Computed values

- HfTa2C3 (I4/mmm): rev-vdW-DF2 mean density of states in a window of roughly ±0.2 eV centred on EF 0.284 states/eV per atom